crystal  symmetry  system  functional  remark  change in net magnetic moment per vacancy [Bohr magnetons]
BiYCa2O6  P2_1/c  v_Bi^{×}  DFT (r2SCAN)  -  1
Ga4La3Ge4  P2/m  v_Ga^{×}  r²SCAN+rVV10  -  0.00
WAl2O6  Pbcn  v_W^{×}  DFT (r2SCAN)  -  2
Ga2Au3Ba  Cmcm  v_Ga^{×}  DFT (r2SCAN)  -  0.00
Ni2CrO5B ludwigite  -  v_O^{×}  r²SCAN+U  -  0.00
In3Zr12Sc  P4/mmm  v_Sc^{×}  DFT (r2SCAN)  -  0.00
Ga9Rh3Ca2  C2/c  v_Ga^{×}  DFT (r2SCAN)  -  0.00
Ba2Pd2Ge  Fdd2  neutral Ba vacancy  r²SCAN+rVV10  -  0.00
Pt2Ho5Te2  Cmce  v_Pt^{×}  DFT (r2SCAN)  4f moments left out  0.00
AlGaCu2Se2S2  C2  v_Cu^{×}  DFT (r2SCAN)  -  0.00
VLiSiO4  Cmcm  Va_Si^{×}  r²SCAN+U  -  2
CdCu2GeTeS3  Cm  v_Te^{×}  DFT (r2SCAN)  -  0.00
SrCaTi2O6  Cmcm  neutral O vacancy  DFT (r2SCAN)  -  0.00
BiIrO4  C2/c  neutral O vacancy  DFT (r2SCAN)  -  2.58
InGe2SbTe5  P3m1  v_Ge^{×}  r²SCAN+rVV10  -  0.00
kesterite Ag2ZnGeS4  I-4  neutral Zn vacancy  DFT (r2SCAN)  -  0.84
HfScN  P3m1  v_N^{×}  DFT (r2SCAN)  -  0.62
MnMgB2O5  P-1  v_O^{×}  r²SCAN+U  -  0.00
Ruddlesden-Popper ZrBa2O4  -  v_O^{×}  DFT (r2SCAN)  -  0.00
Ta2LaN4  Pnma  v_N^{×}  DFT (r2SCAN)  -  0.00
Ni5O6  C2/m  v_O^{×}  r²SCAN+U  -  -1.03
Al11O15N  P1  neutral O vacancy  DFT (r2SCAN)  -  0.00
Ag6SiO8S  I4_1/amd  v_O^{×}  DFT (r2SCAN)  -  0.00
GaHo3O6  Cmc2_1  v_O^{×}  DFT (r2SCAN)  4f moments left out  0.00
Ti11Ba2O24  P1  v_O^{×}  DFT (r2SCAN)  -  2
CuHf3N  Cmcm  v_N^{×}  DFT (r2SCAN)  -  0.00
AlPtSc  Pnma  v_Al^{×}  DFT (r2SCAN)  -  0.00
Sc5BSe4  I4/m  v_Se^{×}  DFT (r2SCAN)  -  0.00
BiAg3Te3  R-3  v_Te^{×}  r²SCAN+rVV10  -  0.00
CoBa2TeO6  C2/m  v_O^{×}  r²SCAN+U  -  0.00
GaPdY2  P2_1/m  v_Ga^{×}  DFT (r2SCAN)  -  0.00
BiAgNa  P-6m2  v_Bi^{×}  r²SCAN+rVV10  -  0.00